Calculated properties

| Crystal | Symmetry | Case | Functional | Remark | Mean electron effective mass [electron masses] |
|---|---|---|---|---|---|
| rhombohedral SiSb2Te4 | R-3m | two-dimensional crystal, layer count 1 | r²SCAN+rVV10 | - | 0.11 |
| rhombohedral In2CrAlO6 | R3 | - | DFT (PBEsol) | - | 0.33 |
| monoclinic ZrSnS4 | C2/m | two-dimensional crystal, 2L | r²SCAN+rVV10 | - | 0.72 |
| Mg5STeSe3 | Cm | - | DFT (PBEsol) | - | 0.19 |
| SrCaY4O8 | Amm2 | - | DFT (r2SCAN) | - | 0.75 |
| proustite (Ag3AsS3) | - | - | DFT (LDA) | doubtful | 0.44 |
| monoclinic InGa5Se2S4 | Cm | two-dimensional crystal, 2L | HSE12 | - | 0.20 |
| monoclinic Ca3PbGe2O8 | C2 | - | hybrid DFT (HSE06) | doubtful | 1.60 |
| orthorhombic KNaPdSe2 | Cmc21 | - | DFT (r2SCAN) | - | 0.62 |
| Rb2ZrCl2I4 | C2/m | - | DFT (r2SCAN) | doubtful | 1.62 |
| Rb2In2As2O | C2/m | - | DFT (LDA) | - | 0.12 |
| tetragonal AlGaTeSe4 | I-4 | - | MS-B86bl | - | 0.32 |